First-principles data

Q: What does HSE06 give for monoclinic Ni5Pd2Co3 (space group Cm) (remark: doubtful: the cells may be in different spin or electronic states, so their differences needn't come from the stated change)?
A: The electronic density of states near the Fermi level (within about 0.4 eV) is 0.373 states/eV per atom, the spin polarisation of the electronic states near the Fermi level is -38.24 % and the maximum spin magnetic moment on a single atom is 2.327 μB.

Q: What does HSE06 give for a neutral vacant In site (site 2 of 4) in tetragonal In9La2Ca (space group P4/mmm) (supercell size: 24 atoms)?
A: The electronic density of states near the Fermi level (within about 0.4 eV) is 0.466 states/eV per atom.